Calculated properties

tetragonal CdSnSe2 [P4/mmm], using the PbSnSe2 cell parameters by SCAN => density of states within about 0.2 eV of the Fermi level 0.167 states/eV per atom, mean Fermi velocity 6.931 10⁵ m/s
orthorhombic TaNbMo [Imma] by r2SCAN+SOC => calculated band gap 0.0 eV